Calculated properties

compound; symmetry; functional; calculated least direct gap by G0W0 with spin-orbit coupling [eV]; calculated excess of the least direct gap over the band gap by G0W0 with spin-orbit coupling [eV]
wurtzite MgSe; P63mc; G0W0 from r2SCAN (with r2SCAN's spin-orbit coupling added); 4.46; 0.00